DFT results

Within LAK on r2SCAN geometries, the nearest metal to an H on metal at interstitial H (charge -1) in non-crystalline InGaZnO4 (remark: such values missed their lab check; a learned potential made the glass; some sites include a lasting rearrangement of the glass; most sites probably have a lower form) is found to have a ⁶⁷Zn QCC magnitude (C_Q), avg. of 30 sites where the metal is Zn of 20.1 MHz, a lower end of the range of ⁶⁷Zn C_Q magnitudes across 30 sites occupied by zinc of 10.0 MHz, a maximum magnitude of the ⁶⁷Zn quadrupolar coupling constant C_Q over 30 sites where that atom is Zn of 35.9 MHz, a 1σ spread in the magnitude of C_Q(⁶⁷Zn) across 30 Zn sites of 6.7 MHz, a size of the quadrupole coupling C_Q of ⁶⁷Zn (mean over the 18 sites where it's bonded to 3 O and 1 H) of 21.7 MHz and a size of the quadrupole coupling C_Q of ⁶⁷Zn (mean over the 12 sites where it's bonded to 4 O and 1 H) of 17.8 MHz.